First-principles data

* H-containing amorphous SiBCN (8 at.% H, simulated as Si28B24N54C8H10), reaction B-C + H2O → B-OH + H-C of one molecule with one B-C bond, at one 1.61 Å bond picked as typical, with the attacked B bonded to 2 N and 1 C, and the leaving C to 1 B and 3 Si at angles of 102°, 110° and 132° to the bond, before the molecule comes: r2SCAN+rVV10 (remark: the glass is a bond-switching model) q_Bader(attacked B) 2.17 e, atoms-in-molecules (AIM) net charge of the leaving carbon -2.74 e
* amorphous Si28B6P4O75 (BPSG, 3 B : 2 P : 14 Si), reaction B-O + H2 → B-H + H-O of one molecule with one B-O bond, at one 1.35 Å bond picked for a low transition state, with the attacked B bonded to 3 O, and the leaving O to 1 B and 1 Si at an angle of 134° to the bond, at the transition state: r2SCAN+rVV10 (remark: the glass is a bond-switching model; the highest of 2 saddles; the attacked bond doesn't fully break) q_Bader(attacked B) 2.36 e, atoms-in-molecules (AIM) net charge of the leaving oxygen -1.62 e, Bader charge on the attacking H atom of the molecule -0.53 e, partial charge (Bader) on the transferred H 0.52 e
* borosilicate glass (BSG) with 4 B atoms per 15 Si atoms (Si30B8O72 cell), reaction B-O + NH3 → B-NH2 + H-O of one molecule with one B-O bond, one typical 1.36 Å bond, attacked B coordination: 3 O, leaving O coordination: 1 B + 1 Si, angle at leaving O: 145°, molecule adjacent, before reaction: r2SCAN+rVV10 (remark: the glass is a bond-switching model; other bonds change too) q_Bader(attacked B) 2.43 e, atoms-in-molecules (AIM) net charge of the leaving oxygen -1.63 e, Bader charge of the nitrogen from the molecule -1.34 e, partial charge (Bader) on the transferred H 0.47 e